the rutile modification of TiO₂ ((111) film strained to take up 50% of its lattice mismatch with WO₂, single-domain C2/c phase, ideal rutile frame with a ≤ b, at 0 K and constant strain) was studied in LDA (remark: the same calculation in r2SCAN+rVV10 missed its lab check; undoped rutile TiO2 comes out much too soft), where its out-of-plane ε_r between E = −1 and +1 MV/cm equals 154, its induced polarization along the film normal at E = 1 MV/cm equals 13.55 μC/cm2 and its energy density ∫E dP on charging to 1 MV/cm along the surface normal equals 6.59 J/cm³. Hf₀.₅Zr₀.₅O₂:Ce (Pca2₁, Ce on 6.25% of cation sites) (epitaxially strained to the (111) plane of the polar phase at -2% biaxial strain, in its own lowest-energy orientation, single Hf₁₅Zr₁₅Ce₂O₆₄ SQS) was studied in PBEsol (remark: not checked against measurements), where its shortest pseudocubic lattice parameter equals 5.039 Å, its intermediate pseudocubic lattice constant equals 5.055 Å and its longest pseudocubic lattice constant equals 5.208 Å. gaseous InH3(NMe3)⁺ (doublet, in loosely held pieces, cation of: trihydrido(trimethylamine)indium) was studied in ωB97X-D3(BJ), where its shortest indium–hydrogen distance equals 1.684 Å and its In–N separation equals 2.246 Å. Within PBEsol, K₃Au₅In (#74) (r2SCAN-relaxed structure, a < c < b) is found to have an areal ballistic conductance for transport normal to the (001) plane of 0.178 ×10¹⁵ S/m², an areal ballistic conductance for transport normal to the (100) plane of 0.236 ×10¹⁵ S/m², an areal ballistic conductance for transport normal to the (010) plane of 0.178 ×10¹⁵ S/m², an areal ballistic conductance for transport normal to the (110) plane of 0.237 ×10¹⁵ S/m², an areal ballistic conductance for transport normal to the (101) plane of 0.218 ×10¹⁵ S/m² and an areal ballistic conductance for transport normal to the (011) plane of 0.176 ×10¹⁵ S/m². Within r²SCAN with semicore states, an In atom (bonded to 6 O at 2.12 to 2.32 Å) in amorphous InGaZnO4 (defect-free, quenched sample 8) (remark: such values missed their lab check, which had only other elements; a learned potential made the glass) is found to have a ¹¹⁵In C_Q of 107 MHz. Within r²SCAN+rVV10//rev-vdW-DF2, the reaction Ni(acac)2(g) + SiH3CH3(g) → NiSi(s) + 1/2 CH2CCHCCH(g) + 3/2 CH3CCH(g) + 4 CO(g) + 6 H2(g) (acac: acetylacetonate) (remark: this method missed its lab check, putting depositions too far uphill) is found to have an electronic energy of reaction of 11.59 eV, a reaction free energy at 200 °C with each gas at 1 bar of 3.33 eV, a reaction free energy at 300 °C with each gas at 1 bar of 1.91 eV and a reaction free energy at 400 °C with each gas at 1 bar of 0.48 eV. a polar-face SiO₂/4H-SiC structure with one Si atom near the interface replaced by C (depth 3.2 Å in 4H-SiC from interface 1, Si-face (0001) 4H-SiC/SiO₂, 4-fold C-coordinated site) was studied in TASK (remark: one site in one model; shallow levels aren't counted), where its q(E_F = E_VBM), 4H-SiC equals 0.00 e and its q at E_F = E_CBM (4H-SiC) equals -1 e. the gas-phase dissociative electron attachment e⁻ + BF3(NCMe) → BF2(NCMe)⁻ + F (NCMe: acetonitrile) was studied in CCSD(T)//ωB97X-D3(BJ) (remark: not checked against measurements), where its thermochemical threshold E_th(0 K) equals 4.92 eV. a substrate-free ultrathin film of anatase-type TiO₂ (parent space group I41/amd, (112) orientation, 6 cation layers) (double-sided NH₃ adsorption, 1 per side per 29 Å² cell) was studied in HSE06 on r²SCAN+rVV10 geometries (remark: this method missed its lab check; sensitive to the arrangement of H; the k-mesh can miss a band edge), where its mean bulk-based ionization potential (IP) of the top and bottom surfaces equals 7.00 eV. initially bare GaN(10-10), after adsorbing 9.1 HCl per nm² (0.99 nm² cell) was studied in r²SCAN+rVV10 (remark: a rebuilt layer, which a real surface needn't reach; from a provisional projection), where its Cl-Ga ICOHP (avg.), added Cl attached to 1 Ga equals -7.13 eV and its ICOBI bond index of the Cl–Ga bonds, averaged over added Cl with Ga coordination number 1 equals 0.91. Within r2SCAN, an unsupported (111) film with a thickness of 0.95 nm, made of Au (#225) (4 ML thick) (remark: this method missed its lab check on elements' work functions) is found to have an electron work function of 5.20 eV. Within rev-vdW-DF2, Cu(iPr-amd) adsorbed on Al-terminated θ-CuAl2(001) precovered with 3.8 CH3 per nm² (1.83 nm² cell, iPr-amd: N,N'-diisopropylacetamidinate) (remark: the surface itself rearranges; the layer rearranges into a lower form than its reference; the search may have missed a lower arrangement of the layer) is found to have a minimum Cu-Cu bond length between adsorbate and surface of 2.33 Å, a nearest-neighbour Cu_ads–Al_surf distance of 2.54 Å, a nearest-neighbour N_ads–Al_surf distance of 1.96 Å, a longest C-C bond length in the adsorbate of 1.53 Å, a Cu-N bond length of the adsorbed species of 1.90 Å and a maximum C-N bond length within the adsorbate of 1.49 Å.